{"compound": "La8IrCu2", "space_group": "C2/m", "method": "DFT-r2SCAN", "reflectance (450 nm) [%]": 54, "reflectance (550 nm) [%]": 64, "reflectance (633 nm) [%]": 65, "reflectance (650 nm) [%]": 65}
{"compound": "orthorhombic RaGeN2", "space_group": "#64", "method": "DFT-r2SCAN", "electron density of states mass [m_e]": 0.25, "effective density of conduction states at 300 K [per cm³]": 3.2e+18, "distance to the next conduction band [eV]": 1.17, "hole mass [m_e]": 1.6, "hole density of states mass [m_e]": 4.1, "effective density of valence states at 300 K [per cm³]": 2.1e+20}
{"compound": "orthorhombic Zr3Ir4Ge2Si2", "space_group": "#71", "method": "DFT-r2SCAN", "volume [Å³/atom]": 16.2}
{"compound": "rhombohedral Rb6PbCl8", "space_group": "#148", "method": "r2SCAN+rVV10", "calculated least direct gap with spin-orbit coupling [eV]": 4.07}
{"compound": "UNpO5", "space_group": "C2/c", "method": "DFT-r2SCAN", "calculated band gap [eV]": 0.62}
{"compound": "monoclinic Ca2(OH)2IBr", "space_group": "#8", "method": "DFT-r2SCAN", "electrons per atom (filled shells, O 2p)": 5.3, "band centre from the valence band top (filled shells, O 2p) [eV]": -3.03, "electrons per atom (filled shells, H 1s)": 0.3, "band centre from the valence band top (filled shells, H 1s) [eV]": -5.72, "electrons per atom (filled shells, I 5p)": 5.7, "band centre from the valence band top (filled shells, I 5p) [eV]": -1.26}
{"compound": "cubic Ra2CmTaO6", "space_group": "#225", "method": "DFT-r2SCAN", "nearest neighbours (Ta–O) [Å]": 2.00, "nearest neighbours (Cm–O) [Å]": 2.33, "nearest neighbours (Ra–O) [Å]": 3.07}
{"compound": "RbPuSn2Br8", "space_group": "P-1", "method": "r2SCAN+rVV10", "electron mass (at 5° from a) [m_e]": 32}
{"compound": "trigonal BaAgMnCl6", "space_group": "#163", "method": "r2SCAN+U+rVV10", "plasma frequency [eV]": 1.34, "rms Fermi velocity [×10⁵ m/s]": 2.89, "resistivity times mean free path [×10⁻¹⁶ Ω m²]": 83.7, "lowest plasma frequency [eV]": 1.13, "highest plasma frequency [eV]": 1.69, "resistivity times mean free path along best axis [×10⁻¹⁶ Ω m²]": 55.9}
{"compound": "rhombohedral YBiO3", "space_group": "#148", "method": "DFT-r2SCAN", "formation energy [eV/atom]": -2.52}
{"compound": "hexagonal CaNi2Zn3", "space_group": "#191", "method": "DFT-r2SCAN", "wavelength (dip in reflectance) [nm]": 630, "reflectance (dip in reflectance) [%]": 47}
{"compound": "cubic zinc aluminum selenide (ZnAl2Se4)", "space_group": "#227", "method": "DFT-r2SCAN", "shear modulus [GPa]": 39.2, "Young's modulus [GPa]": 100, "Poisson ratio": 0.28, "density [g/cm³]": 4.87, "hydrostatic bulk modulus [GPa]": 75.8, "universal anisotropy index": 1.2, "observed": "density 4.84 g/cm³ (spinel, high-pressure phase, made at 4.5 GPa and 400 C, X-ray density); ZnAl2Se4 (defect chalcopyrite, I-4): bulk modulus 43.7 GPa (second-order Birch-Murnaghan fit, high-pressure X-ray diffraction)"}
{"compound": "tetragonal LaPtGeO", "space_group": "#129", "method": "DFT-r2SCAN", "quadrupole coupling size (O) [MHz]": 0.175, "highest NQR line (O) [MHz]": 0.052}
{"compound": "Sc4CNSe2", "space_group": "P2/m", "method": "DFT-r2SCAN", "shear modulus [GPa]": 90.6, "Young's modulus [GPa]": 220, "Poisson ratio": 0.21, "density [g/cm³]": 4.77, "hydrostatic bulk modulus [GPa]": 129, "universal anisotropy index": 0.03}
{"compound": "tetragonal Nb2Zn", "space_group": "#136", "method": "DFT-r2SCAN", "mean Bader basin volume (Nb) [Å³]": 17.1, "mean Bader basin volume (Zn) [Å³]": 15.4}
{"compound": "Ni7SbAs2", "space_group": "I4/mmm", "method": "DFT-r2SCAN", "reflectance (450 nm) [%]": 39, "reflectance (550 nm) [%]": 54, "reflectance (633 nm) [%]": 57, "reflectance (650 nm) [%]": 57}
{"compound": "Fr2TcCl6", "space_group": "Fm-3m", "method": "r2SCAN+rVV10 shifted to the HSE06 gap", "onset of direct absorption at 10 per μm [eV]": 4.27, "direct absorption at 589 nm [per μm]": 0.00, "efficiency of an ideal solar cell 0.5 μm thick by direct absorption [%]": 0.9}
{"compound": "orthorhombic Y2Ni3Cu4", "space_group": "#69", "method": "DFT-r2SCAN", "states at the Fermi level [per eV per atom]": 0.62}
{"compound": "monoclinic La2CoPdO6", "space_group": "#14", "method": "r2SCAN+U", "electron effective mass [m_e]": 2.90}
{"compound": "cubic CoPtCuGa", "space_group": "#216", "method": "DFT-r2SCAN", "reflectance (450 nm) [%]": 55, "reflectance (550 nm) [%]": 58, "reflectance (633 nm) [%]": 65, "reflectance (650 nm) [%]": 66}
{"compound": "rhombohedral Li2MgPd2In2", "space_group": "#166", "method": "DFT-r2SCAN", "electrons per atom (filled shells, Pd 4d)": 9.5, "band centre from the Fermi level (filled shells, Pd 4d) [eV]": -3.15, "electrons per atom (filled shells, In 5s)": 1.3, "band centre from the Fermi level (filled shells, In 5s) [eV]": -5.82, "electrons per atom (filled shells, In 5p)": 2.6, "band centre from the Fermi level (filled shells, In 5p) [eV]": -2.56}
{"compound": "tetragonal Pd7SnSb2", "space_group": "#139", "method": "DFT-r2SCAN", "interband ε2 (0.5 eV)": 107, "interband ε2 (0.75 eV)": 74, "interband ε2 (1 eV)": 52, "interband ε2 (1.25 eV)": 32, "interband ε2 (1.5 eV)": 23, "interband ε2 (2 eV)": 16}
{"compound": "monoclinic Cs2VTeSe2", "space_group": "#12", "method": "r2SCAN+rVV10", "magnetic moment [μB/atom]": 0.00}
{"compound": "monoclinic Al9Si2O16(BO3)", "space_group": "#8", "method": "DFT-r2SCAN", "electron mass (at 30° from [10−1]) [m_e]": 0.45, "electron mass (along b) [m_e]": 0.46, "electron mass (at 7° from [101]) [m_e]": 0.48}
{"compound": "tetragonal Sc4Sb2O", "space_group": "#139", "method": "DFT-r2SCAN", "electrons per atom (filled shells, Sc 3d)": 1.9, "band centre from the Fermi level (filled shells, Sc 3d) [eV]": -2.31, "electrons per atom (filled shells, Sb 5s)": 1.5, "band centre from the Fermi level (filled shells, Sb 5s) [eV]": -10.39, "electrons per atom (filled shells, Sb 5p)": 4.0, "band centre from the Fermi level (filled shells, Sb 5p) [eV]": -3.57}
{"compound": "VBrCl", "space_group": "P3m1", "method": "r2SCAN+U+rVV10", "mean Bader basin volume (V) [Å³]": 11.7, "mean Bader basin volume (Br) [Å³]": 31.2, "mean Bader basin volume (Cl) [Å³]": 27.7}
{"compound": "monoclinic CsCeO(AsO4)", "space_group": "#15", "method": "DFT-r2SCAN", "energy above hull [meV/atom]": 54, "cohesive energy [eV/atom]": 5.10, "density [g/cm³]": 4.94}
{"compound": "rhombohedral Ba7Ir12B12", "space_group": "#166", "method": "DFT-r2SCAN", "states at the Fermi level per eV per atom of its element (Ba 5d)": 0.26, "states at the Fermi level per eV per atom of its element (Ir 5d)": 0.25, "states at the Fermi level per eV per atom of its element (B 2p)": 0.15}
{"compound": "hexagonal CaCu3Ga2", "space_group": "#191", "method": "DFT-r2SCAN", "wavelength (dip in reflectance) [nm]": 480, "reflectance (dip in reflectance) [%]": 53}
{"compound": "Ti3VN4", "space_group": "Cmmm", "method": "DFT-r2SCAN", "magnetic moment [μB/atom]": 0.00}
{"compound": "La3Ni2P2N3", "space_group": "I4/mmm", "method": "DFT-r2SCAN", "remark": "metallic, and in good metals electrons carry most of the heat", "bulk over shear modulus": 1.81, "longitudinal sound speed [km/s]": 6.20, "transverse sound speed [km/s]": 3.49, "mean sound speed [km/s]": 3.89, "Debye temperature [K]": 464, "minimum lattice thermal conductivity [W/(m K)]": 1.2}
{"compound": "Pd3Te", "space_group": "Fm-3m", "method": "DFT-r2SCAN", "mean Bader basin volume (Pd) [Å³]": 15.9, "mean Bader basin volume (Te) [Å³]": 19.4}